formula	symmetry	method	computed bandgap [eV]
Li$_{2}$NbO$_{6}$Ta	R3, #146	DFT (r2SCAN)	4.1